According to SG4, a neutral Pb interstitial in PbCd5S2Se4 (space group Cm) (36-atom cell, from the pure elements) (remark: doubtful: it includes the strain energy of another functional's geometry) has an E_form of 1.45 eV.
According to SCAN, a neutral Mg antisite on the In site (Mg_In) in Mg4Pd3In (space group P4/mmm) (32-atom supercell, referenced to the pure elements) (remark: doubtful: it includes the strain energy of another functional's geometry) has an E_form of 0.19 eV.
At the r²SCAN level, a neutral O vacancy (V_O) in Cs2IrPdO6 (space group P-3m1) (30-atom supercell, referenced to the pure elements) (remark: not the ground state) shows an E_form of 1.70 eV.
At the GGA-PBEsol level, a neutral Cu-on-Fe antisite in LaFe4Cu3O12 (space group Im-3) (40-atom cell, from the pure elements) shows an E_form of 1.94 eV.
At the r²SCAN level, a neutral Y vacancy (V_Y) in MgYAg6 (space group C2/m) (32-atom supercell, referenced to the pure elements) shows an E_form of 2.21 eV.
According to GGA-PBEsol, a neutral As vacancy (V_As) (7-fold site) in HfZrTiPd2Ni2As4 (space group Pm) (44-atom supercell, referenced to the pure elements) has an E_form of 3.27 eV.
According to BEEF-vdW, a neutral In vacancy (V_In) (site 2 of 3) in ScIn3S6 (space group P2_1/m) (40-atom supercell, referenced to the pure elements) (remark: doubtful: it includes the strain energy of another functional's geometry) has an E_form of 2.53 eV.
At the LDA level, a neutral Cl antisite on the Br site (Cl_Br) in Cs2RuCl2Br4 (space group I4/mmm) (36-atom supercell, referenced to the pure elements) (remark: doubtful: it includes the strain energy of another functional's geometry) shows an E_form of -0.17 eV.
According to r2SCAN+SOC, the neutral N interstitial (N_i) in LaPt4Zn (space group F-43m) (24-atom supercell, referenced to the pure elements) (remark: doubtful: it includes the strain energy of another functional's geometry) has an E_form of 1.63 eV.
At the GGA-PBEsol level, a neutral Ta vacancy (V_Ta) in TiTaCo2 (space group P4/mmm) (32-atom supercell, referenced to the pure elements) shows an E_form of 3.04 eV.
At the PET-MAD-S 1.6+D3(BJ) (machine-learned potential) level, a neutral Sb interstitial in paraelectric SbSI (space group Pnma) (24-atom cell, from the pure elements) shows an E_form of 2.40 eV.
At the LDA level, a neutral Pd vacancy (next to 4 Cu, 6 Pd and 4 Zn) in Pd3CuZn2 (space group P4/mmm) (24-atom cell, from the pure elements) (remark: doubtful: it includes the strain energy of another functional's geometry) shows an E_form of 2.16 eV.